First-principles data

Formula & System & Theory & Remark & Most stable charge state over the full Ge bandgap [e] \\
\hline
O dangling bond (backed by one Ge) with added H near the interface of GeO2 on Ge(110) & z = 1.6 Å into amorphous GeO₂, with z = 0 at interface 1 & HSE06 hybrid DFT & one site in one model; shallow levels aren't counted; a lower structure may be missing & 0.00 \\